Q: What does DD-PBE0 on HSE06 geometries give for gallium substituting for silicon complexed with a hydrogen interstitial (Ga_Si–H_i) in alpha-quartz SiO2 (P3_221, No. 154) (charge +1, spin 1/2, about C1 symmetry, nucleus: O with 2 Si at 1.58 to 1.64 Å, 2.56 Å from the atom with the most spin) (remark: HSE06, which gave the structure, may spread the hole too far)?
A: The Fermi contact hyperfine coupling a_iso of ¹⁷O is -3.36 MHz, the ¹⁷O dipolar hyperfine coupling T (A∥ = a_iso + 2T) is -7.57 MHz, the ¹⁷O quadrupolar coupling constant C_Q is -5.28 MHz and the N↑ − N↓ in the atom's Voronoi cell is 0.037 electrons.

Task: estimate the PBEsol on HSE06 geometries result for a ruthenium interstitial (Ru_i) in monoclinic HfO2 (P2_1/c, No. 14) (charge +2, spin 1, about Ci symmetry, nucleus: O with 4 Hf at 2.18 to 2.29 Å, 2.64 Å from the atom with the most spin, mean of 2 alike) (remark: the ground state is unsure).
Answer: Fermi contact hyperfine coupling a_iso of ¹⁷O -21.2 MHz, ¹⁷O dipolar hyperfine coupling T (A∥ = a_iso + 2T) -5.73 MHz and N↑ − N↓ in the atom's Voronoi cell 0.081 electrons